DFT results

We ran r2SCAN on r2SCAN+rVV10 geometries on the adsorbed product of the step O-Si(nPr)(OMe)2* + H2O → O-Si(OH)(OMe)2* + C3H8 (earlier: Si(nPr)(OMe)3 binds at O-H and loses OMe as MeOH) on (101) face of alpha-cristobalite SiO₂ carrying 4.9 hydroxyls per square nanometre as single silanols (at a coverage of 0.61/nm²) (remark: the product may have lower forms) and found that its vacuum level (VL) shift due to the adsorbate, referenced to the adsorbate-free surface is -0.12 eV.
We ran r2SCAN on r2SCAN+rVV10 geometries on reacted HBr (split into Br (on Al) and H (on O)) on bare, unpassivated (0001) surface of the α polymorph of Al₂O₃ (at a coverage of 0.73/nm²) (remark: other products may be lower) and found that its vacuum level (VL) shift due to the adsorbate, referenced to the adsorbate-free surface is 0.66 eV.
We ran r2SCAN on r2SCAN+rVV10 geometries on intact adsorbed iPrOH on monoclinic HfO₂ (1̄11) surface after fluorination (18.3 × 10¹⁴ F atoms/cm²) (at a coverage of 0.76/nm²) (remark: the surface is metastable, as it has a lower form; a bond of the surface opens) and found that its vacuum level (VL) shift due to the adsorbate, referenced to the adsorbate-free surface is -0.72 eV.